First-principles data

hydrogen-doped α-Ga₂O₃ (R-3c), 2.08% O-site substitution, 1.3×10²¹ cm⁻³, periodic dopants in the neutral charge state, lattice vectors of the r2SCAN-relaxed undoped host, spin-orbit effects omitted
functional: HSE06 on r2SCAN geometries
remark: this method missed its lab check; the mass is rough, as the band is strongly mixed
m*_opt (electrons): 0.595 m_0
bare plasma frequency ωp: 1.73 eV

zinc-blende SiC (3C, F-43m) with 3.12% Se substitution on the C sublattice (1.5×10²¹ dopants/cm³), periodic dopants in the neutral charge state, lattice vectors of the r2SCAN-relaxed undoped host, spin-orbit effects omitted
functional: LAK on r2SCAN geometries
remark: the same calculation in HSE06 missed its lab check; the mass is rough, as the band is strongly mixed
m*_opt (electrons): 0.412 m_0
bare plasma frequency ωp: 3.18 eV

Zn₂SnO₄ (P₄₁₂₂) with H at 1.56% of the O positions and a dopant density of 7.7×10^20 cm^-3, supercell with periodic neutral dopants, first shell 3 Zn and 1 Sn, lattice vectors of the undoped host (r2SCAN), local symmetry 1, scalar-relativistic (no SOC)
functional: r2SCAN
remark: the same calculation in HSE06 missed its lab check
m*_opt (electrons): 0.473 m_0
bare plasma frequency ωp: 1.50 eV

Ia-3 In₂O₃ with 9.5×10²⁰ Ce atoms/cm³ occupying 3.12% of the In positions, periodic supercell, dopant charge state q = 0, site next to 6 O, undoped r2SCAN cell parameters, site point group 2, SOC not included
functional: r2SCAN
remark: the same calculation in HSE06 missed its lab check; another form is close in energy, and other methods may prefer it; the mass is rough, as the band is strongly mixed; dopant states pin the Fermi level, so the carrier count is an estimate
m*_opt (electrons): 0.375 m_0
bare plasma frequency ωp: 1.26 eV